At the optB86b-vdW level, a bilayer of GaSe-type GaInS2 (S-Ga-In-S from the bottom) on PtSe2 in AbC BccB stacking (stacking sequence read from the bottom up, capital letters denote anions, lattice-matched by strain) (remark: not checked against measurements; sensitive to the choice of valence shells) shows an energy relative to AbC AbbA stacking of 12.25 meV per unit cell and an interlayer spacing d (between the facing atomic planes) of 3.102 Å.